orthorhombic LaAsTe (space group Pnma, no. 62)
functional: HSE06
calculated E_g (direct): 0.46 eV
calculated electronic band gap E_g with SOC included: 0.39 eV

AlSI (space group P21/m)
functional: HSE06
calculated E_g (direct): 2.45 eV

SrNiTeO6 (space group P312)
functional: HSE06
calculated E_g (direct): 3.33 eV
crystal density: 5.20 g/cm³
ΔE vs. competing phases: 54 meV per atom

ZrWO4 (space group I41/amd)
functional: HSE06
calculated E_g (direct): 2.76 eV
calculated electronic band gap E_g with SOC included: 2.66 eV

triclinic Fe8O9 (space group P1, no. 1)
functional: r2SCAN+U
calculated E_g (direct): 1.04 eV

orthorhombic Ba2Ta2O7 (space group Cmcm, no. 63)
functional: HSE06
calculated E_g (direct): 4.42 eV

monoclinic C7H7N2SBr (space group C2/c, no. 15)
functional: HSE06
calculated E_g (direct): 4.41 eV

cristobalite-like germanium(IV) selenide (space group I-42d, no. 122)
functional: HSE06
calculated E_g (direct): 2.71 eV
experimental value: GeSe2 (P21/c): band gap = 2.5 eV (crystalline)